trigonal SnPbMg2Se2Te2 (space group P3m1), 1/1 SL by PET-OMat-S (machine-learned potential) => heat of formation -0.67 eV/atom